Calculated properties

With LAK on r²SCAN geometries, we obtain for an O atom (bonded to 4 Zn; 3.21 Å from the defect) at an O vacancy (charge +2; the missing O was bonded to 1 Ga and 2 Zn; nearest metals Zn at 2.4 Å, Ga at 2.4 Å, Zn at 3.0 Å, Zn at 3.2 Å and Zn at 3.5 Å) in a-Ga-Zn-O (cation ratio Ga:Zn = 1:2) (remark: such values missed their lab check; a learned potential made the glass) a ¹⁷O quadrupolar coupling constant C_Q of 2.56 MHz. With r²SCAN, we obtain for an O atom (bonded to 1 In and 2 Ga; 3.00 Å from the defect) at an O vacancy holding one H (charge -1; as H on metal; the missing O was bonded to 2 In and 1 Ga; nearest metals Ga at 1.9 Å, In at 2.2 Å, In at 2.3 Å, In at 3.0 Å and In at 3.6 Å) in amorphous In-Ga oxide (In:Ga = 2:1) (remark: such values missed their lab check; a learned potential made the glass; it may ionize in a larger cell; metals trap two of the electrons, and in HSE06 such forms are almost never as stable as charge +1; includes a lasting rearrangement of the glass) a ¹⁷O quadrupolar coupling constant C_Q of 5.99 MHz and an EFG tensor asymmetry of 0.60. Calculations on an O atom (bonded to 1 In and 2 Zn; to 1 In and 3 Zn without the defect; 3.88 Å from the defect) at interstitial H (charge +1; as a hydroxyl; nearest metals Zn at 2.4 Å, Zn at 2.5 Å, Zn at 2.5 Å, In at 2.6 Å and Zn at 2.6 Å) in a-In-Zn-O (cation ratio In:Zn = 1:2) with r²SCAN (remark: such values missed their lab check; a learned potential made the glass) yield a ¹⁷O quadrupolar coupling constant C_Q of 3.80 MHz and an EFG tensor asymmetry of 0.59. Calculations on an O atom (bonded to 2 In and 2 Zn; 3.73 Å from the defect) at interstitial H (charge +1; as a hydroxyl; nearest metals Zn at 2.4 Å, In at 2.6 Å, In at 2.8 Å, In at 2.8 Å and In at 3.4 Å) in a-In-Zn-O (cation ratio In:Zn = 2:1) with LAK on r²SCAN geometries (remark: such values missed their lab check; a learned potential made the glass; includes a lasting rearrangement of the glass) yield a ¹⁷O quadrupolar coupling constant C_Q of 2.40 MHz. With HSE06 on r²SCAN geometries, we obtain for an O atom (bonded to 3 In; to 4 In without the defect; 3.24 Å from the defect) at an O vacancy with one H 3.6 Å away (charge -1; as H on metal; the missing O was bonded to 3 In and 1 Ga; the metals nearest to the vacant site are Ga at 1.3 Å, In at 1.7 Å, In at 2.6 Å, In at 2.6 Å and In at 3.7 Å) in a-In-Ga-O (cation ratio In:Ga = 3:1) (remark: such values missed their lab check; a learned potential made the glass; metals trap two of the electrons, and in HSE06 such forms are almost never as stable as charge +1) a ¹⁷O quadrupolar coupling constant C_Q of 5.72 MHz. With r²SCAN, we obtain for an O atom (bonded to 1 In, 2 Ga and 1 Zn; 3.71 Å from the defect) at an O vacancy with one H 3.9 Å away (charge -1; as H on metal; the missing O was bonded to 1 In, 2 Ga and 1 Zn; the metals nearest to the vacant site are Ga at 1.8 Å, In at 2.0 Å, In at 2.2 Å, Zn at 2.5 Å and In at 3.2 Å) in amorphous In-Ga-Zn oxide (In:Ga:Zn = 1:2:1) (remark: such values missed their lab check; a learned potential made the glass; the structure isn't a minimum in HSE06; metals trap two of the electrons, and in HSE06 such forms are almost never as stable as charge +1) a ¹⁷O quadrupolar coupling constant C_Q of 4.23 MHz and an EFG tensor asymmetry of 0.50. Calculations on an O atom (bonded to 2 In and 1 Ga; to 3 In and 1 Ga without the defect; 2.87 Å from the defect) at an O vacancy with one H 3.3 Å away (charge -1; as H on metal; the missing O was bonded to 1 In and 2 Ga; the metals nearest to the vacant site are In at 1.5 Å, Ga at 1.7 Å, Ga at 2.7 Å, Ga at 3.5 Å and In at 3.7 Å) in a-In-Ga-O (cation ratio In:Ga = 1:1) with HSE06 on r²SCAN geometries (remark: such values missed their lab check; a learned potential made the glass; metals trap two of the electrons, and in HSE06 such forms are almost never as stable as charge +1) yield a ¹⁷O quadrupolar coupling constant C_Q of 4.40 MHz. With LAK on r²SCAN geometries, we obtain for an O atom (bonded to 3 Ga; 2.76 Å from the defect) at an O vacancy holding one H (charge -1; as H on metal; the missing O was bonded to 3 Ga; nearest metals Ga at 1.8 Å, Ga at 1.8 Å, Ga at 2.6 Å, Ga at 3.4 Å and Ga at 3.5 Å) in a-In-Ga-O (cation ratio In:Ga = 1:5) (remark: such values missed their lab check; a learned potential made the glass; metals trap two of the electrons, and in HSE06 such forms are almost never as stable as charge +1; includes a lasting rearrangement of the glass) a ¹⁷O quadrupolar coupling constant C_Q of 5.14 MHz.